formula, symmetry, system, theory, remark, result
Ba2LaTaO6, No. 148, "Fe on the Ta site (Fe_Ta), substituted fraction x = 1/4", RS-DDH, -, calculated maximum bandgap in the neighbourhood of the Fermi energy 2.944 eV; calculated gap between the highest occupied and lowest unoccupied levels 2.944 eV; net spin magnetisation per cell 3 μ_B; max. atomic spin moment m_s 2.910 μ_B
La2Ir4GeSi3, No. 115, "neutral Ir self-interstitial (Ir_i), 30 atoms per supercell", BEEF-vdW, -, DOS within ~0.4 eV of E_F 0.448 states/eV per atom
BaCu2Ga5, No. 12, -, HSE06 hybrid DFT, -, calculated energy gap 0.00 eV
(100)-oriented Mg5STe4 surface, No. 119, 6.7 Å thin film, r2SCAN meta-GGA, "doubtful: the cells may differ in a second way, such as a distortion that only some of them made, so their differences needn't come from the stated change", electron affinity 3.11 eV
Sn3Pb3O8, No. 6, -, DFT (PBEsol), -, threshold energy for strong absorption (10 per micrometer) 1.549 eV; power reflection coefficient at 589 nm 22.32 %; n(589 nm) 2.589; extinction coefficient k at 589 nm 0.672; n(193 nm) 1.838; extinction coefficient k at 193 nm 1.868
Sn4GeSi7, No. 8, "neutral Si-site vacancy (V_Si) (site 2 of 7), 36-atom simulation cell, with respect to the elemental phases", r2SCAN+SOC, doubtful: it includes the strain energy of another functional's geometry, formation energy E_f 1.33 eV
Sc2InN3, No. 10, "neutral In-site vacancy (V_In), 24-atom simulation cell, with respect to the elemental phases", MACE-MPA-0 (machine-learned potential), -, formation energy E_f 3.27 eV
AgGa2Se4, No. 111, "Li on the Ag site (Li_Ag), substituted fraction x = 1/4", DFT-LDA, -, DOS within ~0.4 eV of E_F 0.419 states/eV per atom
Ga2AlAs3, P31m, "(10-10) surface, 6.0 Å film", HSE06 hybrid DFT, -, nearest-neighbor distance averaged over all atoms 2.436 angstrom; vertical distance between the film's topmost and bottommost nuclei 4.434 angstrom; shortest nearest-neighbor distance 2.412 angstrom
Ti4MoCu3, No. 123, -, vdW-DF, -, DOS within ~0.4 eV of E_F 1.046 states/eV per atom; spin polarisation in the vicinity of the Fermi level 3.31 %; max. atomic spin moment m_s 0.735 μ_B
(110)-oriented Zr3Ti2N5 surface, No. 139, 8.9 Å thin film, DFT (PBEsol), -, surface energy per unit area 1.49 J m-2
Hf2TaS4Se2, No. 12, "sheet, 2 ML", DFT-LDA, -, DOS within ~0.2 eV of E_F 0.345 states/eV per atom
K2CdGeSe4, -, "(100) film, thickness: approx. 8 Å, indexing: ordered cell, substitution: S for outermost Se", PBEsol+D3(BJ), -, ionization potential (IP) 5.41 eV
MgCd2SSe2, No. 44, -, HSE06 hybrid DFT, -, lattice parameter along the a axis 4.233 angstrom; lattice constant b 12.73 angstrom; lattice parameter c 5.968 angstrom; density ρ 4.536 g/cm3; nearest-neighbor distance averaged over all atoms 2.538 angstrom; shortest nearest-neighbor distance 2.480 angstrom
Ti5Cu3, No. 123, -, DFT (PBEsol), -, DOS within ~0.4 eV of E_F 0.915 states/eV per atom
Sc5SiS4, No. 87, "Ni on the Si site (Ni_Si), substituted fraction x = 1/4", DFT (PBEsol), -, DOS within ~0.4 eV of E_F 0.404 states/eV per atom
Rb2ThPbS4, No. 10, -, r2SCAN meta-GGA, -, E_f -1.66 eV per atom
Mg6Sb2N, Fm-3m, -, r2SCAN meta-GGA, -, DOS within ~0.4 eV of E_F 0.420 states/eV per atom
Al2Se2S, No. 1, -, PET-MAD-S 1.6 (machine-learned potential), -, polycrystalline shear wave velocity 2.590 km s⁻¹; elastic-constant Debye temperature T_D 295.2 K
Ba2YbReO6, No. 225, -, DFT (PBEsol), -, DOS within ~0.4 eV of E_F 0.843 states/eV per atom
CaZnAl, C2/m, "neutral Zn-on-Al antisite, 36-atom cell", r2SCAN meta-GGA, -, average displacement of first-nearest-neighbor atoms away from the defect site -0.009 angstrom; maximum change in position of a host atom 0.044 angstrom
(100)-oriented Zn2SnGeAs4 surface, No. 82, 8.6 Å thin film, r2SCAN+D3(BJ), -, surface energy per unit area 1.05 J m-2
(100)-oriented Ga2AlN2P surface, No. 44, 6.8 Å thin film, r2SCAN+SOC, -, calculated E_g^dir 2.344 eV
(11-20)-oriented Mg2CdZnTe4 surface, No. 160, 6.7 Å thin film, HISS, -, calculated energy gap 2.98 eV
Cu3GeTe4, No. 121, -, vdW-DF3-opt1, -, DOS within ~0.4 eV of E_F 0.426 states/eV per atom
Fe3Ge, Fm-3m, -, PBEsol+DMFT, -, maximum dynamically screened moment of a d shell in the paramagnetic state 2.350 μ_B; instantaneous d-shell moment (maximum over sites) 2.607 μ_B
SrNiGa3, I4mm, -, r2SCAN meta-GGA, -, lattice parameter along the a axis 4.292 angstrom; lattice parameter c 10.37 angstrom
Ba2SnBiO6, No. 225, "Pb on the Bi site (Pb_Bi), substituted fraction x = 1/4", AM05, doubtful: it includes the strain energy of another functional's geometry, substitution energy 0.41 eV
SnGe4SiN8, No. 216, "Ga on the Ge site (Ga_Ge), 6.25% Ga doping", HSE06 hybrid DFT, -, calculated maximum bandgap in the neighbourhood of the Fermi energy 3.035 eV; calculated gap between the highest occupied and lowest unoccupied levels 0.000 eV
SrMg2H6, P-31m, -, LAK, -, average electron effective mass 0.52 m0
cadmium selenide, No. 225, "Y on the Cd site (Y_Cd), substituted fraction x = 1/16", DFT-LDA, doubtful: it includes the strain energy of another functional's geometry, substitution energy -4.26 eV
Ba8AuIn2, No. 12, -, PET-MAD-S 1.6 (machine-learned potential), -, E_f -0.41 eV per atom